Simulation summary

With HSE06, we obtain for TlScF<sub>6</sub> in R-3 (20 GPa) a cell volume per atom of 11.5 Å³/atom.